formula; space group; system; functional; remark; surface energy σ [J/m^2]
AuIn2NiPd; P3m1; (11-20) surface plane, 4.3 Å thick layer; vdW-DF-C09; doubtful: it includes the strain energy of another functional's geometry; 1.3